We ran r2SCAN on HSE06 geometries on the aluminum–nitrogen complex (Al_Si–N_O) in orthorhombic Si2N2O in #36 (charge 0, spin 1, about C1 symmetry, nucleus: N with 1 Si at 1.75 Å and 1 Al at 1.88 Å, part of the defect and with the most spin) and found that its ¹⁴N quadrupole coupling constant e²qQ/h is -4.77 MHz and its net spin within the atom's Voronoi cell is 1.578 electrons.
We ran r2SCAN on HSE06 geometries on the gallium–nitrogen complex (Ga_Zr–N_O) in monoclinic ZrO2 in #14 (charge +3, spin 1/2, on the O site with 3 Zr at a mean 2.09 Å, about C1 symmetry, nucleus: N with 2 O at 1.29 to 1.35 Å, 1 Ga at 1.94 Å and 1 Zr at 2.79 Å, part of the defect and with the most spin) and found that its ¹⁴N quadrupole coupling constant e²qQ/h is 4.50 MHz and its net spin within the atom's Voronoi cell is 0.518 electrons.
When a platinum substitutional on aluminum in aluminum nitride (AlN) (charge +1, spin 1, about C3v symmetry, nucleus: N with 3 Al at 1.94 Å and 1 Pt at 2.03 Å, 2.03 Å from the atom with the most spin) is calculated with r2SCAN on HSE06 geometries, the ¹⁴N quadrupole coupling constant e²qQ/h is 4.72 MHz and the net spin within the atom's Voronoi cell is 0.041 electrons.
We ran r2SCAN on HSE06 geometries on the beryllium–carbon complex (Be_B–C_N) in hexagonal BN (at the measured lattice, charge +1, spin 1/2, about Cs symmetry, nucleus: N with 3 B at 1.44 to 1.45 Å, 2.49 Å from the atom with the most spin, mean of 2 alike) and found that its ¹⁴N quadrupole coupling constant e²qQ/h is 0.30 MHz and its net spin within the atom's Voronoi cell is 0.043 electrons.
We ran r2SCAN on HSE06 geometries on Cd on Ga's site next to Zn on Ga's site in wurtzite GaN in P63mc (charge 0, spin 1, about C1 symmetry, nucleus: N with 2 Ga at 1.91 to 1.93 Å, 1 Zn at 2.02 Å and 1 Cd at 2.17 Å, with the most spin) and found that its ¹⁴N quadrupole coupling constant e²qQ/h is 2.52 MHz and its net spin within the atom's Voronoi cell is 0.480 electrons.
We ran DD-PBE0 on HSE06 geometries on the nitrogen–nitrogen complex (N_O–N_O) in monoclinic indium gallium zinc oxide (InGaZnO4) in #10 (Ga and Zn ordered in rows, charge +1, spin 1/2, on the O site with 2 Ga and 2 Zn at a mean 1.99 Å and the O site with 2 Ga and 2 Zn at a mean 1.99 Å, about C2h symmetry, nucleus: N with 1 N at 1.39 Å, 1 Ga at 1.85 Å and 2 Zn at 2.27 to 2.29 Å, part of the defect and with the most spin, mean of 2 alike) (remark: the sign means little, as η is near 1) and found that its ¹⁴N quadrupole coupling constant e²qQ/h is -3.33 MHz.
We ran r2SCAN on HSE06 geometries on an interstitial nitrogen atom in cubic In2O3 (charge +2, spin 1/2, about C1 symmetry, nucleus: N with 2 O at 1.34 Å and 1 In at 2.29 Å, part of the defect and with the most spin) and found that its ¹⁴N quadrupole coupling constant e²qQ/h is 4.86 MHz and its net spin within the atom's Voronoi cell is 0.630 electrons.
When N on O's site next to a vacancy of O in theta-Al2O3 in C2/m (charge 0, spin 1/2, on the O site with 3 Al at a mean 1.83 Å and the O site with 4 Al at a mean 1.93 Å, about Cs symmetry, nucleus: N with 4 Al at 1.83 to 1.92 Å, part of the defect, 4.12 Å from the atom with the most spin) is calculated with r2SCAN on HSE06 geometries (remark: this charge is never the stable one), the ¹⁴N quadrupole coupling constant e²qQ/h is 1.28 MHz and the net spin within the atom's Voronoi cell is 0.043 electrons.